BEEF-vdW on rescaled rev-vdW-DF2 geometries gives subsurface interstitial C under the Ru/Si-terminated CsCl-type RuSi(110) surface (C: 1.4 at./nm², strongest-binding site ≤ 2.15 Å deep) (remark: the same calculation in rev-vdW-DF2 missed its lab check on pure metals) an absorption energy (C taken from gaseous CH4 minus 2 H2, negative if exothermic) of 3.37 eV and an energy relative to C on the surface of 0.91 eV.

RPBE on rescaled rev-vdW-DF2 geometries predicts that interstitial S in the Ir(111) subsurface (S: 1.7 at./nm², strongest-binding site ≤ 2.15 Å deep) (remark: the same calculation in rev-vdW-DF2 missed its lab check on pure metals; metastable, as a structure with a displaced host atom lies lower) has an absorption energy (S taken from gaseous H2S minus H2, negative if exothermic) of 2.26 eV and an energy relative to S on the surface of 4.10 eV.

r²SCAN+rVV10 on rescaled rev-vdW-DF2 geometries gives interstitial nitrogen just below the silicon-terminated (011) surface of IrSi (axes b < a < c, 1.3 N atoms/nm², most stable site 2.15 to 4.3 Å deep) (remark: the same calculation in rev-vdW-DF2 missed its lab check on pure metals; a whole plane shifted sideways, so it may depend on the slab's size) an absorption energy (N taken from gaseous NH3 minus 3/2 H2, negative if exothermic) of 2.68 eV and an energy relative to N on the surface of 1.02 eV.

BEEF-vdW on rescaled rev-vdW-DF2 geometries predicts that subsurface interstitial O under the Pt(111) surface (2.1 O atoms/nm², most stable site up to 2.15 Å deep) (remark: the same calculation in rev-vdW-DF2 missed its lab check on pure metals) has an absorption energy (O taken from gaseous H2O minus H2, negative if exothermic) of 3.72 eV and an energy relative to O on the surface of 2.47 eV.

BEEF-vdW on rescaled rev-vdW-DF2 geometries predicts that interstitial carbon just below the aluminum-terminated (100) surface of RuAl (C: 1.4 at./nm², strongest-binding site 2.15–4.3 Å deep) (remark: the same calculation in rev-vdW-DF2 missed its lab check on pure metals) has an absorption energy (C taken from gaseous CH4 minus 2 H2, negative if exothermic) of 2.52 eV and an energy relative to C on the surface of 0.02 eV.

rev-vdW-DF2 predicts that N absorbed interstitially just beneath the Al3Sc(111) surface with Al/Sc termination (N: 1.1 at./nm², strongest-binding site ≤ 2.15 Å deep) (remark: this method missed its lab check on pure metals) has an absorption energy (N taken from gaseous NH3 minus 3/2 H2, negative if exothermic) of -0.56 eV and an energy relative to N on the surface of -0.12 eV.

rev-vdW-DF2 predicts that subsurface interstitial N under the Si-terminated tetragonal WSi2(112) surface (1.2 N atoms/nm², most stable site up to 2.15 Å deep) (remark: this method missed its lab check on pure metals) has an absorption energy (N taken from gaseous NH3 minus 3/2 H2, negative if exothermic) of 1.75 eV and an energy relative to N on the surface of 1.88 eV.

RPBE on rescaled rev-vdW-DF2 geometries predicts that C absorbed interstitially just beneath the RhAl(110) surface with Al/Rh termination (C: 1.3 at./nm², strongest-binding site 2.15–4.3 Å deep) (remark: the same calculation in rev-vdW-DF2 missed its lab check on pure metals) has an absorption energy (C taken from gaseous CH4 minus 2 H2, negative if exothermic) of 5.11 eV and an energy relative to C on the surface of 1.81 eV.